Calculated properties

- CuAl2 in I4/mcm, Zr migration by the vacancy mechanism, on Al's site, paired with a vacancy of Al: RPBE on r²SCAN geometries (remark: not checked against measurements; an upper bound; activation energies built on it missed their lab check) activation energy for migration within the (110) plane 1.82 eV, upper bound on the barrier to 3D long-range migration, E_m 2.68 eV, maximum saddle-point energy of the dopant-moving jumps, with the lowest dopant–vacancy pair as zero 1.68 eV
- pristine Ru(0001), (cyclopentadienyl)tris(dimethylamido)hafnium adsorbed on a full inhibitor layer of benzaldehyde (bound by benzaldehyde → C7H5O* + ½ H2; 2.5 per nm²), less one molecule per cell,, cell footprint 1.57 nm²: transition-state theory on optB88-vdW//r²SCAN+rVV10 (remark: not checked against measurements; with estimated vibrations) activation energy for molecular desorption from the Arrhenius equation at 250 °C 1.16 eV, log10 of the rate coefficient for molecular desorption in s⁻¹ at 150 °C 5.2, log10 of the rate coefficient for molecular desorption in s⁻¹ at 250 °C 7.9, log10 of the rate coefficient for molecular desorption in s⁻¹ at 350 °C 9.7
- isolated neutral Li–Ba atom pair, lowest-energy state found, μ > 0 for Ba(δ+) polarity: scalar-relativistic r²SCAN μ at 1.4 Å separation 4.05 D, μ at 1.5 Å separation 4.06 D, μ at 1.6 Å separation 3.98 D, μ at 1.8 Å separation 3.67 D, μ at 2 Å separation 3.38 D, μ at 2.2 Å separation 3.31 D
- 2H-molybdenum disulfide in P63/mmc, no. 194, carbon atom occupying a sulfur lattice site paired with the hydrogen interstitial, 2H polytype, at the measured lattice, charge -1, C3v symmetry, local vibrational mode: the 2nd highest of 5, a bend or wag of H across its bond to C, 2-fold degenerate: RPBE harmonic frequency ω 834 cm⁻¹
- Mg-doped anatase TiO2 (1 Mg substituting for Ti and 1 interstitial Mg per 16 formula units), lowest-energy configuration found, zero stress, space group Pmm2: r²SCAN+rVV10 (remark: not checked against measurements) calculated bandgap energy 2.4 eV
- silicon nitride, Si primary knock-on atom (PKA), β-Si3N4 lattice, 182 atoms, T = 0 K, one run, 56.3 eV primary knock-on atom with 4 bonds to N, launched along [-0.11 -0.13 0.24 1] at 23° to the vector to a bonded neighbour, aimed to miss the N atom 1.6 Å ahead by 0.7 Å: r²SCAN molecular dynamics PKA displacement at t = 36.29 fs 2.56 Å, PKA displacement at t = 54.89 fs 2.04 Å, PKA displacement at t = 83.69 fs 0.97 Å, PKA displacement at t = 123.56 fs 0.53 Å, PKA displacement at t = 184.13 fs 0.03 Å, PKA displacement at t = 275.3 fs 0.17 Å
- Ru(dmbd)(CO)3 adsorbed on Ru/Si-terminated CsCl-type RuSi(110) precovered with 1.2 dmbd per nm², 1.7 nm² cell, dmbd: 2,3-dimethylbutadiene: optB88-vdW//rev-vdW-DF2 (remark: the same calculation in rev-vdW-DF2 missed its lab check on clean surfaces) E_ads (negative if bound) -0.97 eV, weakening of adsorption relative to the clean surface (positive if weaker) -0.08 eV
- dissociation of adsorbed Al(C2H5)Cl2 into adsorbed Al(C2H5)Cl and Cl on the Al/Ni-terminated NiAl(110) surface: r²SCAN+rVV10//rev-vdW-DF2 (remark: this method puts whole depositions too far uphill) reaction energy relative to isolated adsorbed species, without coadsorbate interactions 0.18 eV
- Y/Nb co-substituted Pca2₁ HfO2 (Y on 6.25% of cation sites, Nb on 6.25% of cation sites), mechanically free, single Hf28Y2Nb2O64 SQS, monodomain, long axis as 1, polarization as 3, sign of P taken from the fluorite reference: HSE06 (remark: not checked against measurements) stiffness matrix element C11 354 GPa, stiffness matrix element C22 410 GPa, stiffness matrix element C33 402 GPa, stiffness matrix element C23 130 GPa, stiffness matrix element C13 100 GPa, stiffness matrix element C12 134 GPa
- gaseous SiH3(CH2Ph): PBE0-D3(BJ) molecular dipole moment 0.57 D, E(HOMO) -6.84 eV, calculated frontier orbital energy gap 6.52 eV, ZPE 376.8 kJ mol⁻¹, molar entropy under standard conditions of pressure, 298 K 369 J/(mol K), wavenumber of the strongest IR-active mode in the harmonic approximation 920 cm⁻¹
- CaPtGe in Pnma, no. 62, r2SCAN-relaxed structure, b < a < c: HSE06 + Boltzmann transport with a constant mean free path (remark: the same calculation in r2SCAN missed its lab check; a component's sign depends on the scattering that is assumed) ordinary low-field Hall coefficient R_H for B ∥ a at 295 K (negative for electrons) 4.12 ×10⁻¹⁰ m³/C, ordinary R_H (B ∥ b, B → 0, 295 K) -0.269 ×10⁻¹⁰ m³/C, ordinary part of the weak-field Hall coefficient at 295 K for H//c (R_H < 0 if electron-like) -3.20 ×10⁻¹⁰ m³/C, ordinary R_H at 295 K (low-field limit, directional average, negative if electron-like) 0.217 ×10⁻¹⁰ m³/C
- InP (F-43m) with Si replacing 3.7% of the In atoms (7.3×10²⁰ cm⁻³), non-SOC calculation, ordered array of charge-neutral dopants, undoped r2SCAN+rVV10 cell parameters: r2SCAN (remark: the same calculation in HSE06 missed its lab check) absorption-edge blueshift of the pristine host in the rigid-band approximation (RBA) at equivalent electron doping 1.036 eV, rigid-band electron optical effective mass of the undoped host at equal carrier density 0.276 m0, unscreened plasmon energy of the undoped host at matched electron density in the rigid-band approximation (RBA) 1.90 eV